Calculated properties

Calculations on the product complex of the gas-phase protolysis Cu(P(CH3)3)Cp + HCOOH → Cu(P(CH3)3)(HCOO) + CpH (spin-zero state) with ωB97X-D3(BJ) yield a Cu–C separation for the bond that undergoes scission in the reaction of 2.11 Å, a Cu-C MBO (bond broken on reaction) of 0.91, a H–O separation for the bond that undergoes scission in the reaction of 2.54 Å, a H-O MBO (bond broken on reaction) of 0.00, a Cu-O internuclear distance for the bond formed in going from reactants to products of 1.95 Å and a Mayer bond index of the Cu-O bond that the reaction creates of 0.57.